- VAs (I41md): DFT (r2SCAN) absorption of a small sphere in water (400 to 700 nm) 12 μm²/μm³, absorption of a small sphere in water (700 to 1350 nm) 3.7 μm²/μm³
- U₂Pt₂Sn (P4₂/mnm): DFT (r2SCAN) states at the Fermi level 0.77 per eV per atom
- Ba2SrTi2O7 (I4/mmm): DFT (r2SCAN) electron density of states mass 1.5 m_e, effective density of conduction states at 300 K 4.8e+19 per cm³, distance to the next conduction band 0.07 eV, hole mass 4.8 m_e, hole density of states mass 13 m_e, effective density of valence states at 300 K 1.2e+21 per cm³
- SiOCl₂ (P1̄): r2SCAN+rVV10 volume 22.3 Å³/atom
- MgMnF₄ (Cmmm): hybrid DFT (HSE06) calculated band gap 5.11 eV
- Sc₃SbO₇ (Cmcm): DFT (r2SCAN) gap slope with pressure 11.4 meV/GPa, calculated gap slope with log volume -2.14 eV, calculated least direct gap slope with log volume -2.14 eV, hydrostatic bulk modulus 188 GPa
- NaPaP₂ (R3̄m): DFT (r2SCAN) distance to the next valence band 0.30 eV
- AuSnAs₂ (C2/m): DFT (r2SCAN) electrons per atom (filled shells, Au 5d) 9.5, band centre from the Fermi level (filled shells, Au 5d) -5.26 eV, electrons per atom (filled shells, Sn 5s) 1.7, band centre from the Fermi level (filled shells, Sn 5s) -6.91 eV, electrons per atom (filled shells, Sn 5p) 2.4, band centre from the Fermi level (filled shells, Sn 5p) -3.58 eV